Within PBE, an orthorhombic NiGe(1 0 0) slab (space group Pnma, no. 62) (10.6 Å thick film) is found to have a density of states within about 0.2 eV of the Fermi level of 0.439 states/eV per atom. Within PBE, a WNbO4(1 0 0) slab (space group P-42_1m, no. 113) (9.9 Å thick film) (remark: doubtful) is found to have a density of states within about 0.2 eV of the Fermi level of 0.224 states/eV per atom. a Pd4S(1 0 0) slab (space group P-42_1c, no. 114) (10.2 Å thick film) was studied in r2SCAN, where its density of states within about 0.2 eV of the Fermi level equals 0.762 states/eV per atom. Within PBE, a NbScSi4(0 1 0) slab (space group Amm2, no. 38) (7.3 Å thick film) is found to have a density of states within about 0.2 eV of the Fermi level of 0.648 states/eV per atom. a HfN(10-10) slab (space group P6_3/mmc, no. 194) (10.9 Å thick film) was studied in rVV10, where its density of states within about 0.2 eV of the Fermi level equals 0.385 states/eV per atom. Within PBE, a ZnPd(11-20) slab (space group R-3m, no. 166) (5.7 Å thick film) is found to have a density of states within about 0.2 eV of the Fermi level of 0.447 states/eV per atom. The (10-10) surface of Hf2ZrC3 (space group P-3m1) (11.4 Å film) was studied in PBE, where its density of states within about 0.2 eV of the Fermi level equals 0.497 states/eV per atom. Within LDA, a Cu3Sc(1 0 0) slab (space group I4/mmm, no. 139) (5.9 Å thick film) is found to have a density of states within about 0.2 eV of the Fermi level of 0.582 states/eV per atom.